RbNa4AuP2 (R-3m) by MS2 (remark: doubtful: it includes the strain energy of another functional's geometry) -> formation energy per atom -0.4 eV atom⁻¹
VMn2Al (Fm-3m) by SevenNet-0 (machine-learned potential) -> formation energy per atom -0.3 eV atom⁻¹
MgPbSSe (C2/m) by GAM -> formation energy per atom -0.6 eV atom⁻¹
In2AlGaS2Te2 (Pm) by LDA (remark: doubtful: it includes the strain energy of another functional's geometry) -> formation energy per atom -0.4 eV atom⁻¹
PtV2S4Se2 (C2/m) by LDA (remark: doubtful: it includes the strain energy of another functional's geometry) -> formation energy per atom -0.8 eV atom⁻¹
InGaSbAs (P3m1) by r2SCAN -> formation energy per atom -0.2 eV atom⁻¹
BeZnSi2As4 (I-42m) by LDA (remark: doubtful: it includes the strain energy of another functional's geometry) -> formation energy per atom -0.2 eV atom⁻¹
ordered K0.5Na1.5Se (P-4m2) by PBEsol -> formation energy per atom -1.0 eV atom⁻¹
ordered Rb0.5K0.5Ba0.5Sr0.5Br3 (R3) by MS-PBEl -> formation energy per atom -2.1 eV atom⁻¹
InAl3P2Sb2 (Cmm2) by PBEsol -> formation energy per atom -0.2 eV atom⁻¹
Y3MgPt4Sb4 (P-43m) by PBEsol -> formation energy per atom -1.1 eV atom⁻¹
ordered Mg0.25Zn0.75Se0.75Te0.25 (Pmm2) by HSE06 -> formation energy per atom -0.9 eV atom⁻¹